- diamond cubic Si [Fd-3m], C on Si's site next to Zn on Si's site, charge 0, spin 1, about C3v symmetry, nucleus: Si with 3 Si at 2.35 Å and 1 Zn at 2.55 Å, with the most spin, mean of 3 alike: HSE06 hybrid DFT integrated spin magnetization in the atom's Voronoi volume 0.273 electrons, site-projected net spin of s character (PAW sphere) 0.015 electrons, site-projected net spin of p character (PAW sphere) 0.106 electrons, d contribution to the site's PAW-sphere spin magnetisation 0.003 electrons